Calculated properties

formula, space group, case, functional, remark, result
Co at the Σ7 (0001) twist grain boundary in hcp Ru, -, "substituting for Ru, 0.75 solute atoms per nm²", r2SCAN, -, Bader-analysis charge state of the cobalt solute (negative = electrons gained) 0.22 e
baddeleyite (ZrO2), -, "F_i-Ge_Zr complex, charge 0, spin 1/2, about C1 symmetry, nucleus: Zr with 8 O at 2.05 to 2.38 Å, 2.23 Å from the atom with the most spin", HSE06, "a lower, rearranged state exists; the isotropic part is numerically unsure by about 3 MHz; the isotropic part lacks core polarization", A(⁹¹Zr) principal value (smallest in magnitude) 12.7 MHz; intermediate-magnitude principal value of the ⁹¹Zr hyperfine tensor 13.2 MHz; largest-magnitude principal value of the ⁹¹Zr hyperfine tensor 14.2 MHz
(0001)-oriented LaF3 surface, -, "ligand transfer F* + TiCl4 → Cl* + TiFCl3, which hands Cl to a top La atom (originally bonded to 9 F; already with 1 Cl in place of as many F), 1.33 nm² surface cell", r²SCAN+rVV10, not checked against measurements; other bonds change too, "adsorption energy of the reactant in the initial state, negative when bound -1.28 eV; ΔE (separated reactants → separated products) -0.35 eV; final-state energy before desorption, relative to the separated reactants -1.61 eV; desorption energy of the volatile product 1.26 eV"
amorphous Ga2O3, -, "O atom (bonded to 3 Ga; 2.68 Å from the defect) at an O vacancy holding two H (charge +2; as one H on metal and a hydroxyl; the missing O was bonded to 3 Ga; nearest metals Ga at 1.8 Å, Ga at 1.9 Å, Ga at 2.3 Å, Ga at 3.0 Å and Ga at 3.7 Å)", r2SCAN, "not checked against measurements; a learned potential made the glass; without the cell's charged background, about 0.2 eV higher per unit of positive charge; with the core hole its sign may differ", "ΔE_B(O 1s, initial state) with respect to the pristine-film O average 0.61 eV; initial-state O 1s core-level binding energy shift relative to the same atom in the defect-free structure 0.23 eV"
a-SiC:H with 42 at.% H (modeled as Si40C44H60), -, "reaction Si-C + H2S → Si-SH + H-C of one molecule with one Si-C bond, at one 1.89 Å bond picked for a low product, with the attacked Si bonded to 4 C, and the leaving C to 1 H and 3 Si at angles of 84°, 113° and 116° to the bond, with the molecule beside it, before it reacts", r²SCAN+rVV10, the glass is a bond-switching model, Si···C separation of the attacked centre and the leaving atom 1.89 Å; distance between the attacked Si and the S of the molecule 5.86 Å; distance between the attacking molecule's sulfur and the transferring hydrogen 1.34 Å; C(leaving)–H(transferred) distance 6.68 Å
"(Li, Hf) co-doped layered hexagonal AlN with 2.08% Li and 4.17% Hf on the cation sites, layers held flat", -, "zero external stress, random alloy modelled by one Al45Hf2LiN48 SQS", r²SCAN+rVV10, not checked against measurements, unit-cell parameter a 3.311 Å; c-axis length 4.170 Å
an intermediate of the gas-phase insertion HfI4 + GeH2 → Hf(GeH2I)I3, -, "singlet, with both the old and the new bonds, off the path", PW6B95-D3(BJ)//ωB97X-D3(BJ), not checked against measurements, ΔH(298 K) relative to separated reactants -150.5 kJ mol⁻¹
ordered Hf0.5Zr0.5O2, Pc, "Ta_Hf-Al_Zr complex, polar orthorhombic phase, Hf and Zr in alternate (001) planes, charge +1, spin 1/2, about C1 symmetry, nucleus: Zr with 7 O at 2.04 to 2.30 Å, 3.67 Å from the atom with the most spin", HSE06, "hardly checked against measurements for such a metal; a lower, rearranged state exists; the isotropic part is numerically unsure by about 3 MHz; the isotropic part lacks core polarization", isotropic hyperfine parameter a for zirconium-91 2.71 MHz